OH-terminated α-cristobalite SiO₂(101) with 4.9 single Si-OH groups per nm², band of the O-H stretch of hydrogen-bonded OH bonded to Hf and Si (one mode per cell) at the reacting site before the step O-HfI3* + H2O → O-HfI2(OH)* + HI (earlier: HfI4 binds at O-H and loses I as HI), in-plane cell area of 1.6 nm²
functional: rev-vdW-DF2
avg. bond length (stretching bonds): 0.992 Å